Computed values

- adsorbed SiH$_2$OC(CH$_3$)(CHC(CH$_3$)(O)) on Mo(111): rev-vdW-DF2 (remark: some starts fell apart, so it may be short-lived) nearest-neighbour C_ads–Mo_surf distance 2.28 angstrom, nearest-neighbour O_ads–Mo_surf distance 2.14 angstrom, nearest-neighbour Si_ads–Mo_surf distance 2.49 angstrom, nearest-neighbour H_ads–Mo_surf distance 1.92 angstrom, longest carbon-carbon bond length in the adsorbate 1.51 angstrom, d_C–O of the adsorbed species 1.41 angstrom
- PhSH adsorbed on bare β-Mo2N(001), molecular adsorbate, areal density 0.69 nm⁻²: rev-vdW-DF2 (remark: the surface is metastable, as it has a lower form; at best metastable, as a reacted form is lower in r2SCAN+rVV10) shortest interfacial C-Mo bond, adsorbate C to substrate Mo 2.20 angstrom